DFT results

Formula	Symmetry	Method	Effective hole mass along a direction 12 degrees from the crystallographic b axis [mₑ]	Hole effective mass mh* at 13° to the [10−1] axis [mₑ]
Cd1 Cl6 Fe1 Li2	P1, #1	r²SCAN+U	16	42